In-Zn-O in the amorphous phase (In:Zn at. ratio 1:5), Zn atom (bonded to 4 O; 3.90 Å from the defect) at interstitial H (charge -1; as H on metal; nearest metals Zn at 1.7 Å, Zn at 1.7 Å, Zn at 2.9 Å, Zn at 3.1 Å and Zn at 3.2 Å) by LAK on r2SCAN geometries (remark: such values missed their lab check; a learned potential made the glass; usually not the lowest form at this charge) → quadrupole coupling C_Q of ⁶⁷Zn -26.1 MHz
In-Ga-Zn oxide (amorphous, 1:1:2 metal atomic ratio), Zn atom (bonded to 4 O; 2.59 Å from the defect) at interstitial H (charge -1; as H on metal; nearest metals Zn at 1.7 Å, Ga at 1.7 Å, Zn at 2.6 Å, Ga at 3.2 Å and In at 3.3 Å) by HSE06 on r2SCAN geometries (remark: such values missed their lab check; a learned potential made the glass; usually not the lowest form at this charge; includes a lasting rearrangement of the glass) → quadrupole coupling C_Q of ⁶⁷Zn 23.7 MHz